A sheet of ordered In0.5Ga0.5Se (+1.2% biaxial strain in its plane) was studied in PET-OMat-S (machine-learned potential), where its lowest optical phonon frequency at Γ (imaginary shown as negative) equals 42.38 cm-1.

MoTiN in Imma was studied in PBE, where its average volume per atom equals 12.1 Å³/atom.

Pb2SnS2Te in Immm (-1.5% biaxial strain in the (001) plane) was studied in PBE, where its E(ε) − E(0) equals 3.842 meV atom⁻¹ and its direction-averaged in-plane stress σ_ip (positive for tension) equals -1.446 GPa.

Within rigid-ion Morse (force field), ZnCa4O5 in I4/mmm is found to have a Hill shear modulus of 68.63 GPa, an isotropic Young's modulus in the Voigt–Reuss–Hill (VRH) scheme of 173.7 GPa, a C11 of 204.9 GPa, a C12 of 106.0 GPa, a C13 of 53.88 GPa and a C33 of 273.7 GPa.

Within PBEsol, SnBaGe3O9 in P-6c2 (+3.6% biaxial strain in the (10-10) plane, other dimensions held) is found to have a direction-averaged in-plane stress σ_ip (positive for tension) of 7.260 GPa.

VHfN2 in P4/mmm was studied in PBE, where its net spin moment equals 0.29 μB/atom.

Within PET-OMat-S (machine-learned potential), V2NdBaO5 in P4/mmm (remark: without LO-TO splitting) is found to have a highest optical phonon frequency at Γ of 533 cm-1.

Within PBEsol, shandite Sn2Co3S2 (spins ferromagnetic) is found to have a lattice parameter a of 5.290 Å, a cell length c of 12.98 Å, a volumetric mass density of 7.574 g cm⁻³ and a mean nearest-neighbor separation of 2.282 Å. In experiments on Sn2Co3S2 (rhombohedral, R-3m), a = 5.361 Å (180 K) and the density is 7.29 g/cm³ (123 K, calculated from X-ray cell).

Within PBE, ScGaN2 in P3m1 is found to have a C33 of 196.9 GPa, a C44 of 52.38 GPa, a ν_H of 0.323, an isotropic aggregate V_P of 7.060 km/s, a polycrystalline transverse sound velocity of 3.608 km/s and a θ_D from elastic constants of 508.9 K.

AgAu3Pd4 in C2/m (+3% biaxial strain in the (100) plane) was studied in MACE-MPA-0 (machine-learned potential), where its average volume per atom equals 17.0 Å³/atom.

KAgI2 in P-3m1 was studied in r2SCAN, where its calculated energy gap equals 2.84 eV.

K4ZnP2 in C2221 (+1.5% biaxial strain in the (001) plane) was studied in TPSS (remark: doubtful), where its hole effective mass (harmonic mean over directions) equals 1.481 m0.

AlBCS in P3m1 was studied in rVV10 (remark: without LO-TO splitting), where its highest optical phonon frequency at Γ equals 855 cm-1.

PtNiSi2 in Pmn21 (+3% uniaxial strain along [010]) was studied in CHGNet 0.3.0 (machine-learned potential), where its E(ε) − E(0) equals 2.953 meV atom⁻¹ and its uniaxial tensile stress (negative in compression) equals 2.374 GPa.

Within PET-OMAD-S (machine-learned potential), ordered Mg0.5Zn0.5Se in R3m (at 4.5 GPa) is found to have an average volume per atom of 22.5 Å³/atom.

PdCs2I2F4 in C2/m (+1% uniaxial strain along [010]) was studied in PBE, where its longest center-to-vertex distance in the Pd coordination polyhedron equals 1.984 Å and its mean lateral strain ε_lat equals -0.257 %.